First-principles data

Task: estimate the r2SCAN meta-GGA result for an O atom (bonded to 3 In and 1 Ga; 3.85 Å from the defect) at an O vacancy holding two H (charge +2; as one H on metal and a hydroxyl; the missing O was bonded to 1 In and 2 Ga; nearest metals Ga at 1.8 Å, Ga at 2.0 Å, In at 2.6 Å, In at 3.3 Å and In at 3.3 Å) in a-In-Ga-O (cation ratio In:Ga = 2:1) (remark: not checked against measurements; a learned potential made the glass; includes a lasting rearrangement of the glass; without the cell's charged background, about 0.2 eV higher per unit of positive charge; with the core hole its sign may differ).
Answer: O 1s binding energy shift without final-state effects, relative to the O average in the defect-free film 0.79 eV and initial-state ΔBE(O 1s) vs. the same atom without the defect -0.14 eV

Q: What does r2SCAN meta-GGA give for an O atom (bonded to 1 In, 1 Ga and 2 Zn; 3.72 Å from the defect) at interstitial H (charge -1; as H on metal; nearest metals Ga at 1.8 Å, In at 1.9 Å, Ga at 2.6 Å, In at 2.8 Å and Zn at 3.5 Å) in amorphous phase of InGaZnO$_4$ (3 K/ps quench) (remark: not checked against measurements; a learned potential made the glass; usually not the lowest form at this charge; includes a lasting rearrangement of the glass; without the cell's charged background, about 0.2 eV higher per unit of positive charge; with the core hole its sign may differ)?
A: The O 1s binding energy shift without final-state effects, relative to the O average in the defect-free film is -0.20 eV and the initial-state ΔBE(O 1s) vs. the same atom without the defect is -0.08 eV.